Computed values

amorphous In-Ga-Zn oxide (In:Ga:Zn = 1:3:6), O atom (bonded to 1 Ga and 2 Zn; 3.31 Å from the defect) at an O vacancy with one H 4.2 Å away (charge -1; as H on metal; the missing O was bonded to 1 Ga and 3 Zn; the metals nearest to the vacant site are Zn at 1.4 Å, Zn at 1.4 Å, Zn at 1.6 Å, Zn at 3.4 Å and Zn at 3.4 Å) | r2SCAN (remark: such values missed their lab check; a learned potential made the glass; metals trap two of the electrons, and in HSE06 such forms are almost never as stable as charge +1) | ¹⁷O C_Q: 5.32 MHz | η (EFG): 0.40
aqueous species SrBr(H₂O)₇⁺, CN = 8, square antiprismatic, total spin 0 | ωB97M-V/SMD//B3LYP-D4 with 12 explicit outer waters | total IAO charge of the explicit outer hydration shell: 0.34 e
wet-chemical Ge-Si bond oxidation in SiGe (GeH₃-SiH₃ cluster) by aqueous H₂O₂ containing HCl, one-step oxidation by 1 molar preassociated etchant with 3 added explicit waters | ωB97M-V/C-PCM//B3LYP-D4 (remark: this method missed its lab check; ωB97M-V's barriers for Ge and SiGe are far above those from measured etch rates) | ΔG‡ at 25 °C (maximum rise in G from the reactants or any prior minimum): 143.3 kJ/mol | log10 of the Eyring rate constant per bond (s⁻¹) at 25 °C and 1 M preassociated etchant: -12.3
Mo (Im3̄m), (100) cleavage through a layer of substitutional Zn on Mo sites, Zn areal density 2.52 nm⁻², i.e. 1 per 4 in-plane primitive cells, uncharged cell, interlayer spacing 1.58 Å at the cut | r2SCAN (remark: r2SCAN probably overstates the clean faces' magnetism) | unrelaxed cleavage energy at full separation: 6.679 J/m^2
SiH2(NHtBu)2 adsorbed on GaN(0001), with NH2 on three in four of the top Ga atoms and NH3 on the rest, molecular adsorption, coverage 0.95 nm⁻² | rev-vdW-DF2//r2SCAN+rVV10 (remark: not checked against measurements; the slab has an unscreened polarization field) | adsorption energy (negative if bound): -0.68 eV
amorphous Ga-Zn oxide (Ga:Zn = 2:1), Ga atom (with a share of the trapped electrons; neighbours O at 1.90, 1.95 and 1.95 Å; nearest metal Ga at 2.50 Å; 1.09 Å from the defect) at an O vacancy with one H 3.0 Å away (charge -1; as H on metal; the missing O was bonded to 2 Ga and 2 Zn; the metals nearest to the vacant site are Ga at 1.1 Å, Ga at 1.7 Å, Zn at 2.5 Å, Ga at 3.2 Å and Zn at 3.4 Å) | LAK ΔSCF on r2SCAN geometries (remark: not checked against measurements; a learned potential made the glass; metals trap two of the electrons; includes a lasting rearrangement of the glass; without the cell's charged background, about 0.2 eV higher per unit of positive charge) | Ga 2p core-level binding energy shift relative to the Ga average in the defect-free film: -0.36 eV
Re_3 cluster on α-cristobalite SiO₂(101) (2.4 OSiMe3/nm², 2.4 OH/nm²), minimum-energy piled-up or vertical arrangement | r2SCAN+rVV10 (remark: may include a change of the surface itself; an atom lies within the surface) | d_min(Re-Re) in the cluster: 2.18 Å | shortest bond length to surface H: 2.09 Å | overall charge state of the cluster from Bader charge analysis: 0.19 e | μ_spin(cluster), Hirshfeld: 1.0 μ_B | E_adh, frozen free-cluster reference (positive = bound): 2.06 eV
a-InGaZnO₄ (low density, 5.53 g/cc), O atom (neighbours Ga at 1.85 Å (which has 4 O), Zn at 2.06 Å (5 O), In at 2.18 Å (5 O); 1.74 Å from the defect) at an O vacancy (charge +2; the missing O was bonded to 2 In and 2 Zn; nearest metals In at 2.0 Å, Zn at 2.5 Å, In at 2.6 Å, Zn at 3.1 Å and Zn at 3.3 Å), 1 eV broadening, energies calibrated against the measured ZnO peak | LAK with a full core hole on r2SCAN geometries (remark: not checked against measurements; a learned potential made the glass; includes a lasting rearrangement of the glass) | oxygen K-edge photoabsorption cross section at peak 1 of 3: 1.19 Mb | cross section at the 2nd of 3 maxima in the O K-edge NEXAFS: 0.46 Mb | σ_abs at the 3rd of 3 O K-edge peaks: 0.46 Mb
amorphous Ga-Zn mixed oxide with a molar Ga-to-Zn ratio of 1:2, mean spectrum of 8 random O atoms, sample 4, generated by quenching, no defect introduced, smeared by 1 eV, energy axis anchored to the peak position measured for ZnO | LAK with a full core hole on r2SCAN geometries (remark: such values missed their lab check; a learned potential made the glass) | rising-edge energy at 0.25 Mb in the O K-edge absorption spectrum: 532.15 eV | normalized first moment of the O K-edge XAS spectrum over 528–548 eV: 538.68 eV | energy of the absorption maximum in the single-peaked O K-edge spectrum: 534.8 eV
4H-SiC, Mg_Si–Be_Si complex, 4H polytype, charge 0, spin 1, on the hexagonal site of Si and the hexagonal site of Si, about C1 symmetry, nucleus: Be with 3 C at 1.79 to 1.82 Å, part of the defect, 3.6 Å from the atom with the most spin | r2SCAN on HSE06 geometries (remark: may be spin-contaminated) | ⁹Be isotropic hyperfine interaction constant a: -0.10 MHz | ⁹Be dipolar HFC constant A_dip (A∥ = A_iso + 2A_dip): 0.42 MHz | ⁹Be quadrupole coupling constant: 1.39 MHz | atomic spin population (Voronoi partitioning): -0.021 electrons
surface reaction Al(CH₃O)(CH₃)₂* → Al(CH₃)₂* + CH₃O* over Al-terminated D0_23-ZrAl₃(110) | rev-vdW-DF2 | d(Al–O) at the transition state for the bond being cleaved: 2.27 Å | abs(ν_imag) at the TS, rigid slab: 37 cm^-1 | net QTAIM charge on the adsorbate in the transition state: -0.79 e | zero-point energy contribution to the forward activation barrier: -0.03 eV
sphalerite (ZnS), Pd_Zn defect | r2SCAN | shortest Pd–S bond length, q = -2: 2.32 Å | Pd dopant offset from the lattice site at q = -2: 0.72 Å
gaseous Co(CH3NC(CH3)NCH2)(Me-amd), Me-amd: N,N'-dimethylacetamidinate | r2SCAN-D4//ωB97X-D3(BJ) (remark: spin-contaminated) | energy of the quintet relative to the triplet: 30.5 kJ/mol | ES − ET: 11.6 kJ/mol
β-Si₃N₄(0001) slab capped with 6.0 NH₂/nm² and 6.0 NH/nm², etch step (*N)2SiF2 + HCl(g) + H2O(g) → (*N)SiClF2 + *NH + H2O(g) (HCl breaking the Si-N back bond, with H2O as the proton's relay; once the site has reacted with 1 HF; the site also has a dative bond to *NH2), 1.50 nm² supercell | r2SCAN+rVV10 (remark: a lower adsorbed state, with the proton already passed, may exist) | zero-point vibrational energy (ZPVE) correction to the coadsorption energy of the two unreacted molecules: 0.14 eV
InMe3 adsorbed on fluorinated α-Al2O3(0001), with 5.1 terminal F and 5.1 bridging F per nm², molecular adsorption, coverage 0.73 nm⁻² | rev-vdW-DF2//r2SCAN+rVV10 (remark: not checked against measurements; partly dissociated, with a bond stretched by over 18%; at best metastable, as a reacted form is lower in r2SCAN+rVV10; a bond of the surface opens) | adsorption energy (negative if bound): -1.22 eV
an O vacancy with added H and F near the interface of monoclinic HfO2(001) on amorphous SiO2, 0.2 Å into the monoclinic HfO2 from interface 1 | TASK (remark: one site in one model; includes a wider rearrangement of the stack; the same calculation in HSE06 missed its lab check) | Fermi level above the monoclinic HfO₂ VBM at which charge states +2 and 0 have equal formation energy: 3.00 eV
amorphous In-Ga-Zn oxide (In:Ga:Zn = 1:4:1), Zn atom (bonded to 4 O; 2.73 Å from the defect) at interstitial H (charge -1; as a hydroxyl; nearest metals Ga at 2.4 Å, Ga at 2.6 Å, Zn at 2.7 Å, Ga at 2.8 Å and In at 3.0 Å) | HSE06 on r2SCAN geometries (remark: such values missed their lab check; a learned potential made the glass; it may ionize in a larger cell; metals trap two of the electrons, and in HSE06 such forms are almost never as stable as charge +1) | ⁶⁷Zn NQCC (C_Q): 17.2 MHz
reactant complex of the gas-phase reaction MoCp2 + B(OH)(OSiH3)2 → MoH(OB(OSiH3)2)Cp2, triplet; second reactant: a molecular model of boron's hydroxyl; surface modeled: silica | ωB97X-D3(BJ) | H-O internuclear distance for the bond broken in going from reactants to products: 0.98 Å | Mayer bond order (MBO) of the H–O bond cleaved during the reaction: 0.86 | molybdenum–hydrogen distance for the bond that the reaction forms: 2.69 Å | Mo-H MBO (bond formed on reaction): 0.06 | molybdenum–oxygen distance for the bond that the reaction forms: 3.66 Å | Mo-O MBO (bond formed on reaction): 0.00
reaction TiCpCl3(g) + 2 SiHCl3(g) + 2 H2(g) → TiSi(s) + SiCl4(g) + CpH(g) + 5 HCl(g) | RPBE//rev-vdW-DF2 (remark: this method missed its lab check, putting depositions too far uphill) | ΔEel for the reaction: 4.45 eV | Gibbs free energy of reaction at 200 °C and 1 bar partial pressure of each gas: 3.19 eV | Gibbs free energy of reaction at 300 °C and 1 bar partial pressure of each gas: 2.92 eV | Gibbs free energy of reaction at 400 °C and 1 bar partial pressure of each gas: 2.67 eV
bare (001) surface of monoclinic ZrO₂, surface Zr atom (bonded to 5 O, and to O of the adsorbate; 0.9 Å below the adsorbate-free surface's top heavy atom) beside reacted MeOH (split into CH3O (on Zr) and H (on O)), adsorbed at an areal density of 0.93/nm² | HSE06 ΔSCF on r2SCAN+rVV10 geometries (remark: its lab check passed, but had no case like this; the surface is metastable, as it has a lower form; its calibration, in a metal, may not carry over; other products may be lower; less sure for a transition metal in a compound) | EB(Zr 3d5/2) (adsorbate-free surface E_vac = 0, calibrated to one experimental line): 187.28 eV
bare AlN(10-10), Al atom (bonded to 2 C, and to N of the surface) of intact adsorbed AlEt3, coverage 1.08 per nm² | PBEsol ΔSCF on r2SCAN+rVV10 geometries (remark: its lab check passed, but had no case like this; partly dissociated, with a bond stretched by over 18%; its calibration, in a metal, may not carry over; at best metastable, as a reacted form is lower) | EB(Al 2p3/2) (adsorbate-free surface E_vac = 0, calibrated to one experimental line): 78.07 eV
Ta(NMe2)5 adsorbed on bare NiSi(010), in the setting Pnma, whose b is the shortest axis, molecular adsorption, coverage 0.44 nm⁻² | r2SCAN+rVV10 (remark: the thin slab distorts; the surface is metastable, as it has a lower form; at best metastable, as a reacted form is lower in r2SCAN+rVV10) | adsorption-induced deformation energy of the surface: 0.40 eV | E_def(adsorbate): 1.75 eV | E_int between the deformed adsorbate and surface: -3.73 eV | nonlocal dispersion component of E_ads: -1.05 eV
amorphous phase of In-Ga-Zn-O with 2:1:1 cation stoichiometry, O atom (neighbours Ga at 1.93 Å (which has 4 O), Zn at 1.95 Å (4 O), In at 2.14 Å (6 O); 2.53 Å from the defect) at an O vacancy holding one H (charge -1; as H on metal; the missing O was bonded to 1 In, 1 Ga and 1 Zn; nearest metals Zn at 1.5 Å, Ga at 1.8 Å, In at 2.0 Å, Ga at 2.7 Å and Zn at 3.5 Å) | HSE06 ΔSCF on r2SCAN geometries (remark: not checked against measurements; a learned potential made the glass; the structure isn't a minimum in HSE06; it may ionize in a larger cell; metals trap two of the electrons, and in HSE06 such forms are almost never as stable as charge +1; without the cell's charged background, about 0.2 eV higher per unit of positive charge) | O 1s core-level binding energy shift relative to the O average in the defect-free film: -0.69 eV
orthorhombic Sb₂Se₃ (Pnma), Oᵢ defect | r2SCAN+rVV10 with HSE06 band edges (remark: a lower state may be missing) | transition level ε(2+/0) measured from the VBM: 0.32 eV | transition level ε(2+/0) measured down from the CBM: 1.09 eV | transition level ε(0/2-) measured from the VBM: 0.45 eV | transition level ε(0/2-) measured down from the CBM: 0.96 eV
reaction RuH2(PF3)4(g) → Ru(s) + 4 PF3(g) + H2(g) | r2SCAN+rVV10//rev-vdW-DF2 (remark: this method missed its lab check, putting depositions too far uphill) | Gibbs free energy of reaction at 200 °C and 1 bar partial pressure of each gas: -0.01 eV
the reaction Al(CH3)2Cl* → Al(CH3)Cl* + CH3* on Al-terminated Al3Ta(110) precovered with 17.2 Al per nm², 1.4 nm² cell | r2SCAN+rVV10//rev-vdW-DF2 (remark: the same calculation in rev-vdW-DF2 missed its lab check on clean surfaces' barriers) | reaction barrier measured from the adsorbed reactant: 0.28 eV | transition-state energy referenced to the vapor-phase reactant: -0.63 eV
bare β-Ga₂O₃ (010) surface, C atom (bonded to 3 H and C; C-C 1.49 Å) of intact adsorbed acetylacetone (enol), adsorbed at an areal density of 0.73/nm² | HSE06 ΔSCF on r2SCAN+rVV10 geometries (remark: not checked against measurements; the surface is metastable, as it has a lower form; at best metastable, as a reacted form is lower; a bond of the surface opens) | ΔBE(C 1s) vs. C bonded to 3 H and C in Hacac(g) (heavy neighbor at 1.50 Å): -0.05 eV
amorphous In2O3, O atom (bonded to 4 In; 2.72 Å from the defect) at an O vacancy (charge 0; the missing O was bonded to 4 In; nearest metals In at 1.7 Å, In at 2.2 Å, In at 2.3 Å, In at 2.6 Å and In at 3.8 Å) | r2SCAN (remark: such values missed their lab check; a learned potential made the glass; it may ionize in a larger cell; includes a lasting rearrangement of the glass; the sign means little, as η is near 1) | ¹⁷O C_Q: 4.09 MHz | η (EFG): 0.95
Ni₃Si (Pm3̄m), L1_2 phase, under uniaxial tensile stress along [100] | RPBE | Cauchy stress at 1% tensile strain: 2.01 GPa | Cauchy stress at 2.5% tensile strain: 5.04 GPa
SiO₂ on (11̄00) GaN, O atom (bonded to 1 Si at 1.60 Å and 1 Ga at 1.84 Å with an angle of 129°; 2.9 Å from the defect's centre; 1.0 Å into the amorphous SiO2 from the interface) at an N vacancy (charge -1; 0.6 Å into the GaN from the interface) in a stack | HSE06 (remark: one small model of the interface) | ground-state IAO charge of O: -0.86 e
2H-MoS₂ (P63/mmc) with a substitutional Br_S density of 7.7×10²⁰ cm⁻³ (2.08% of the S sublattice), layered bulk, q = 0 dopants in a periodic supercell, cell fixed at the host r2SCAN+rVV10 lattice, dopant site 3m, spin-orbit coupling not included | r2SCAN on r2SCAN+rVV10 geometries (remark: not checked against measurements; another form is close in energy, and other methods may prefer it; its carriers are neither clearly free nor bound) | doping-induced shift of the lowest sublevel of the split conduction band edge (majority spin): -0.278 eV | spectral weight (lowest level of the split CB edge, majority spin): 21 % | 2nd-lowest majority-spin CBM sublevel shift (doped minus undoped): -0.088 eV | share of spectral weight in the second-lowest sublevel of the split CBM, majority spin: 16 % | doping-induced shift of the third-lowest level into which the conduction band edge splits, majority spin: -0.042 eV | share of spectral weight in the third-lowest sublevel of the split CBM, majority spin: 29 %
rock-salt PbSe (Fm-3m), interstitial B | HSE06 (remark: a lower state may be missing; a further charge may be stable; this method missed its lab check) | highest stable charge state: 3 e | lowest stable charge state: 0.00 e